Calculated properties

| formula | space group | system | method | remark | result |
|---|---|---|---|---|---|
| fragmentation of surface-bound Al(CH3CH(CH2)CH3)3F into Al(CH3CH(CH2)CH3)2F and CH3CH(CH2)CH3 adsorbates on the (110) face of IrAl with a mixed aluminum–iridium top layer | - | - | rev-vdW-DF2 | this method missed its lab check; a bond is so stretched that an adsorbate may be little more than its pieces; the barrier may be far too high, as the path may not begin at the reactant's lowest pose; the path may not begin at the reactant's pose | activation barrier from the adsorbed reactant 0.76 eV |
| alpha-Al2O3 | R-3c | vacancy of O next to a vacancy of O, charge -1, spin 1/2, about Ci symmetry, nucleus: O with 4 Al at 1.85 to 2.01 Å, 3.2 Å from the atom with the most spin, mean of 2 alike | DFT-HSE06 | - | isotropic ¹⁷O hyperfine coupling a -30.7 MHz; axial ¹⁷O hyperfine coupling b (A∥ = a + 2b) -3.29 MHz; quadrupole coupling eQVzz/h of ¹⁷O 2.46 MHz; field-gradient asymmetry η 0.53; net spin on the atom (in its Voronoi cell) 0.028 electrons; net s spin on the atom (in its PAW sphere) 0.003 electrons |
| gas-phase reaction SiMe2(OMe)2 + H2O → SiMe2(OH)(OMe) + MeOH | - | - | PBE0-D3(BJ) | not checked against measurements; the barrier from the reactants' complex may be much higher | activation enthalpy at 298 K (one step, from separated reactants) 99.6 kJ/mol; activation entropy at 298 K and 1 bar (one step, from separated reactants) -167 J/(mol K) |
| gas-phase dissociative ionization e⁻ + AlMe(NMe2) → Al(NMe2) + CH3⁺ + 2 e⁻ | - | - | PBE0-D3(BJ)//ωB97X-D3(BJ) | not checked against measurements | thermochemical threshold energy at 0 K 11.74 eV |
| rhombohedral (R3m) InGaZnO4 in which 6.25% of the Zn is replaced by Si ([Si] = 7.7×10²⁰ cm⁻³) | - | crystal with Ga and Zn in separate layers, periodic array of neutral dopants, at the undoped r2SCAN lattice, site symmetry m, no spin-orbit coupling | LAK on r2SCAN geometries | not checked against measurements | number of free electrons per dopant 2 |
| the gas-phase insertion SiCl(CH3)3 + SiH2 → CH3SiH2SiCl(CH3)CH3 | - | - | r2SCAN-D4//ωB97X-D3(BJ) | - | reaction enthalpy at 298 K -234.0 kJ/mol |
| the gas-phase dissociative electron attachment e⁻ + Mo(NtBu)F2 → MoF2 + NtBu⁻ | - | - | r2SCAN-D4//ωB97X-D3(BJ) | not checked against measurements | thermochemical threshold energy at 0 K 4.56 eV |
| isolated system of one neutral chlorine atom and one neutral rhenium atom | - | lowest electronic state found, spin-unrestricted | scalar-relativistic r2SCAN | - | expectation value of S² (1.3 Å apart) 0.00; expectation value of S² (1.4 Å apart) 2.01; expectation value of S² (1.5 Å apart) 6.03; expectation value of S² (1.6 Å apart) 6.03; expectation value of S² (1.8 Å apart) 6.03; expectation value of S² (2 Å apart) 6.03 |
| reaction Ru(acac)2(CO)2* + O* → Ru(CH3C(O)CHC(CH2)O)(acac)(CO)2* + OH* on Ru(10-15) | - | acac: acetylacetonate | rev-vdW-DF2 | this method puts whole depositions too far uphill | reaction energy (each species adsorbed separately) -1.80 eV |
| isolated system of one neutral bromine atom and one neutral technetium atom | - | lowest electronic state found, head-on collision, by centre-of-mass energy | scalar-relativistic PBE0 | not checked against measurements | distance of closest approach (at 1000 eV) 0.635 Å; distance of closest approach (at 3000 eV) 0.4586 Å |
| orthorhombic Hf0.5Zr0.5O2(100)/amorphous SiO2 stack | - | Zr atom (bonded to 6 O at 2.03 to 2.29 Å and 1 H at 2.15 Å; bonded to the added H; 1.1 Å into the orthorhombic Hf0.5Zr0.5O2 from the interface) at interstitial H (charge -1; 0.4 Å into the amorphous SiO2 from the interface) in a stack | r2SCAN ΔSCF on HSE06 geometries | atoms' shifts narrowly missed their lab check; one small model of the interface; the alloy is an ordered stand-in | core-level Zr 3d binding-energy shift (relative to the mean line inside the orthorhombic Hf0.5Zr0.5O2 without the defect) -0.23 eV |
| solid Sn(C5H4NSe)2(Me)2 (C5H4NSe has SMILES [Se-]c1ccccn1) | - | molecular crystal, space group Pna21, 8 formula units per primitive cell | rev-vdW-DF2 | this method missed its lab check on differences between like compounds; this functional's sublimation energies depend on the pseudopotentials | static sublimation energy (no vibrations) 129.6 kJ/mol; sublimation enthalpy at 298 K (estimated as the static energy minus 2RT) 124.6 kJ/mol; energy to separate the crystal into unrelaxed molecules 134.2 kJ/mol; energy change of a free molecule on relaxing from its shape in the crystal -4.6 kJ/mol |
| gas-phase DEA reaction CuFCl + e⁻ → CuF⁻ + Cl | - | - | ωB97M-V//ωB97X-D3(BJ) | not checked against measurements | thermochemical threshold energy at 0 K 1.70 eV |
| gaseous PbOF2⁺ | - | doublet, cation of: difluorooxolead | ωB97X-D3(BJ) | - | Pb-O distance 2.008 Å; Pb-F distance (center to ligand) 1.934 Å; F-Pb-F angle 109 degrees; smallest F-Pb-O angle 125 degrees; largest F-Pb-O angle 126 degrees |
| H-covered Si(110) surface, apart from the reacting sites | - | reaction Si2H5* → SiH* + SiH4(g) (elimination from an adsorbed fragment; the group's SiH3 leaves with one of its own H atoms) at two bonded surface atoms (Ge-Si2H5 and Ge-H), 1.25 nm² cell | r2SCAN+rVV10 | not checked against measurements; no saddle was found | activation barrier 2.07 eV |
| HfBe2 | P6/mmm | - | TASK | not checked against measurements; the lattice has imaginary phonons at 295 K in one or more functionals | Fermi surface area summed over both spins 34.1 Å⁻²; mean Fermi velocity 6.36 ×10⁵ m/s; density of states at the Fermi level 0.446 states/(eV atom) |